First-principles data

Q: What does r2SCAN+U give for VCo2O4 [No. 76]?
A: The G-modulus is 62 GPa and the Young's modulus (Y) is 168 GPa.

Task: estimate the r2SCAN result for the (0001) surface of YSiI [P-3m1].
Answer: specific surface energy 0.0 J/m²

Task: estimate the r2SCAN result for Ti3ZrO8 [No. 13] (gap: HSE06, wavelength: 589, thickness: 500).
Answer: calculated Kane energy at the minimum direct band gap 0.00 eV

Task: estimate the r2SCAN result for ZnHgI4 [No. 110].
Answer: D_calc 5.13 g/cc, formation energy with respect to competing phases 2 meV per atom and cohesive energy 1.69 eV/atom